According to DD-RSH-CAM, interstitial Mo in alpha-Ga2O3 in R-3c (remark: a lower state may be missing; the guest may have taken a host atom's site; this method missed its lab check on levels) has an emission width at 300 K (hole capture at charge +3) of 0.73 eV.

At the HSE level, the Ta interstitial (Ta_i) in tetragonal PbTiO3 in P4mm, #99 (remark: a lower state may be missing; a less sure level; an unsure finite-size correction; the guest may have taken a host atom's site; this method missed its lab check on levels) shows an emission width at 300 K (hole capture at charge +4) of 0.63 eV.

According to HSE, a Be-for-Al substitution (Be_Al) in 2H-AlN (remark: not checked against measurements) has an emission width at 300 K (electron capture at charge 0) of 0.70 eV.

At the DD-RSH-CAM level, a Ta-for-Al substitution (Ta_Al) in ScAl7N8 in Cm, #8 (ordered alloy, Wyckoff position 2a, coordinated by 4 N at an average distance of 1.91 Å) shows an emission width at 300 K (hole capture at charge +1) of 0.65 eV.

At the HSE level, Mo on Al's site in AlSb in F-43m shows an emission width at 300 K (hole capture at charge -1) of 0.22 eV.

At the DD-RSH-CAM level, the H interstitial (H_i) in rhombohedral BaTiO3 in R3m, #160 (remark: a lower state may be missing; not checked against measurements) shows an emission width at 300 K (hole capture at charge 0) of 0.69 eV.

According to DD-RSH-CAM, K on In's site in InAl7N8 in Cm (an ordered alloy) has an emission width at 300 K (electron capture at charge 0) of 0.61 eV.

According to DD-RSH-CAM, a vanadium-for-Zr substitution in m-ZrO2 (remark: this method missed its lab check on levels) has an emission width at 300 K (electron capture at charge 0) of 0.89 eV.

According to DD-RSH-CAM, Sb on Ti's site in rutile TiO2 in P42/mnm (remark: this method missed its lab check on levels) has an emission width at 300 K (hole capture at charge 0) of 0.69 eV.

At the DD-RSH-CAM level, a C-for-Al substitution (C_Al) in normal spinel MgAl2O4 (remark: this method missed its lab check on levels) shows an emission width at 300 K (hole capture at charge 0) of 1.21 eV.

At the HSE level, an As-for-Be substitution (As_Be) in wurtzite BeO in P63mc, #186 shows an emission width at 300 K (hole capture at charge 0) of 0.90 eV.

At the DD-RSH-CAM level, an I-for-C substitution (I_C) in 4H-SiC (Wyckoff 2b site, 4-fold coordinated by Si, mean neighbour distance 1.88 Å) shows an emission width at 300 K (hole capture at charge +2) of 0.43 eV.